Formula, Theory, Remark, Result
"GaN with 10^15 magnesium dopant atoms per cubic centimetre, synthesized at 850 °C with the anion share set to 1", r2SCAN, -, electronic chemical potential μ_e at T = 300 K 0.298 eV; acceptor level above the valence band maximum 0.218 eV
"lithium-doped ZnO with a dopant concentration of 10^15 cm⁻³, grown at 900 °C with anion share 1 and a hydrogen partial pressure of 10^−2 bar", r2SCAN, "hydrogen from H2 or its compound with the anion, whichever gives it the lower chemical potential", electronic chemical potential μ_e at T = 300 K 0.291 eV; acceptor level above the valence band maximum 0.234 eV; log₁₀ of the solubility C_sol in cm⁻³ 20.76; thermodynamic supersaturation -1.93 eV